Computed values

1. CaMg2PBi in #156, under biaxial strain of +3.6% in the (11-20) plane, other dimensions fixed: PBE electron effective mass 0.10 mₑ
2. ordered Mg0.5Zn0.5O in #6: LDA electron effective mass 0.26 mₑ